First-principles data

| crystal | symmetry | case | method | result |
|---|---|---|---|---|
| ZrS | P4/nmm | - | OFR2 | mean density of states in a window of roughly ±0.4 eV centred on EF 0.605 states/eV per atom |
| RhSn4 | C2/m | - | DFT (r2SCAN) | mean density of states in a window of roughly ±0.4 eV centred on EF 0.370 states/eV per atom |
| MoTiW₂Si₄ | Pmm2, No. 25 | - | DFT-PBEsol | mean density of states in a window of roughly ±0.4 eV centred on EF 0.529 states/eV per atom |
| SnVMo₂S₈ | Imm2, No. 44 | - | HSE06+D3(BJ) | mean density of states in a window of roughly ±0.4 eV centred on EF 0.135 states/eV per atom; spin polarization ratio near the Fermi energy 37.66 %; largest on-site spin moment 1.275 μ_B |
| AlAg₄Au | Cmmm, No. 65 | neutral Ag-site vacancy (site 1 of 2), 36-atom cell | r2SCAN+D4+SOC | mean density of states in a window of roughly ±0.4 eV centred on EF 0.290 states/eV per atom |
| AlMgCa | C2/m, No. 12 | - | hybrid DFT (HSE06) | mean density of states in a window of roughly ±0.4 eV centred on EF 0.445 states/eV per atom |
| AgIrRu₆ | P4/mmm, No. 123 | Pt-for-Ag substitution, 1 in 4 | r2SCAN-L | mean density of states in a window of roughly ±0.4 eV centred on EF 1.164 states/eV per atom |
| beta-niobium hemicarbide | - | Sc-for-Nb substitution, 1 in 18 | DFT (r2SCAN) | mean density of states in a window of roughly ±0.4 eV centred on EF 0.505 states/eV per atom |